Calculated properties

KSc$_{4}$Zr$_{4}$Nb$_{2}$C$_{9}$F$_{2}$ (R-3m)
functional: r2SCAN+rVV10
Young's modulus of elasticity: 265 GPa

Co3SbTe3Se2 (P21)
functional: r2SCAN
Young's modulus of elasticity: 138 GPa